- sodium ruthenium tantalum oxide Na$_{2}$RuTaO$_{6}$ [P2$_{1}$/c, no. 14]: r²SCAN+rVV10 crystal density 6.32 g cm⁻³, E$_{compound}$ − E$_{competing}$ phases 9 meV atom⁻¹, atomisation energy per atom 5.61 eV per atom
- lutetium nickel carbide LuNiC$_{2}$ [P4/nmm, no. 129]: r²SCAN crystal density 9.85 g cm⁻³, E$_{compound}$ − E$_{competing}$ phases 65 meV atom⁻¹, atomisation energy per atom 6.40 eV per atom, density of states at the Fermi level 0.41 per eV per atom
- platinum gold tin antimonide PtAuSn$_{3}$Sb$_{3}$ [P$\bar{1}$, no. 2]: r²SCAN crystal density 8.58 g cm⁻³, E$_{compound}$ − E$_{competing}$ phases -13 meV atom⁻¹, atomisation energy per atom 3.56 eV per atom, density of states at the Fermi level 0.10 per eV per atom
- thallium scandium sulfide TlScS$_{2}$ [P6$_{3}$/mmc, no. 194]: r²SCAN crystal density 5.54 g cm⁻³, E$_{compound}$ − E$_{competing}$ phases 29 meV atom⁻¹, atomisation energy per atom 4.57 eV per atom